{"compound": "CoCu", "space_group": "P-6m2", "system": "[11-20] axis strained uniaxially by +1%", "method": "LDA", "average volume per atom [Å³ per atom]": 11}
{"compound": "SnC", "space_group": "P-6m2", "method": "LDA", "average volume per atom [Å³ per atom]": 14}
{"compound": "CrMn2Te3", "space_group": "C2/m", "method": "PBEsol", "average volume per atom [Å³ per atom]": 21}
{"compound": "ScInGa2O6", "space_group": "P-3m1", "system": "biaxially strained by -1% in the (0001) plane", "method": "PBEsol", "average volume per atom [Å³ per atom]": 11}